Computed values

## elemental silicon, Liᵢ migration, diamond-cubic, singly positive
CCSD(T) embedded in RPA+ results
three-dimensional diffusion barrier: 0.66 eV

## CaF2 [Fm-3m], La on Ca's site next to interstitial F
HSE06 hybrid DFT results
remark: the host may rearrange around La_Ca–F_i(-2); another spin is within 0.1 eV
net spin magnetic moment ms at defect charge -2: 0 μ_B

## Y6MgIn5 [Cmmm], (001) surface, ending in half a plane of MgIn2 over 3 Y
r2SCAN meta-GGA results
specific surface energy: 1.15 J m⁻²

## α-trimagnesium dinitride, (201) surface, top layer a half-occupied layer of Mg, then Mg (out of Mg₂N), N, MgN (out of Mg₂N), a half-occupied layer of Mg and Mg
r2SCAN meta-GGA results
energy of occupied surface states above the valence band maximum: 0.29 eV
energy separation of unfilled surface states below the conduction-band bottom: 0.75 eV
directionally averaged tensile surface stress: -0.6 N/m